Computed values

Q: What does OFR2 give for Zr2AuAs4 in No. 115?
A: The electronic DOS in a window of about ±0.2 eV centered on the Fermi energy is 0.230 states/eV per atom.

Task: estimate the HSE result for HfAuAg2 in No. 139.
Answer: electronic DOS in a window of about ±0.2 eV centered on the Fermi energy 0.427 states/eV per atom and average Fermi velocity 5.637 10⁵ m/s

Q: What does GGA-PBEsol give for HfTi2N2 in Immm?
A: The electronic DOS in a window of about ±0.2 eV centered on the Fermi energy is 0.385 states/eV per atom, the G_Hill is 141.8 GPa, the Hill Young's modulus EH is 348.4 GPa, the free-carrier plasma energy averaged over all directions is 4.023 eV, the orientation-averaged ρλ product is 14.18 10⁻¹⁶ Ω m² and the Voigt-Reuss-Hill Poisson ratio ν_VRH is 0.229.

Q: What does LDA (VWN) give for Ba2SrCaAu in No. 123?
A: The electronic DOS in a window of about ±0.2 eV centered on the Fermi energy is 0.845 states/eV per atom.